Calculated properties

tetragonal Cu2InBS4 (I-4) / DFT-HSE06 / computed direct band gap: 2.45 eV / computed band-gap energy (incl. SOC): 2.45 eV
tetragonal silver copper selenide (AgCuSe2) (P42/ncm), neutral silver vacancy / DFT-r2SCAN / M_tot(with vacancy) − M_tot(pristine): 0.00 μB
triclinic Be8Cd8Sn16SbP31 (P1) / r²SCANh / formation energy: -0.2 eV/atom
Ni3(AsO4)2 (Cmce) / r²SCAN+U / mass density: 5.52 g/cm3 / energy relative to competing phases: -25 meV per atom [experiment: Ni3(AsO4)2 (xanthiosite, P21/c): density 5.2 g/cm³]
rhombohedral magnesium hafnate (MgHfO3) (R3c), (01-15) face / r²SCAN+rVV10 / E_surf: 2.1 J m-2
cubic intermetallic Y4IrCu3 (Im-3m) / DFT-r2SCAN / B0: 90 GPa
orthorhombic ordered Hf0.5Ti0.5O2 (P21212), (011) face / DFT-r2SCAN (remark: perhaps lowered by a distortion) / E_surf: 1.2 J m-2
IrP3O9 (P-1), (01-1) surface / DFT-r2SCAN / E_surf: 1.0 J m-2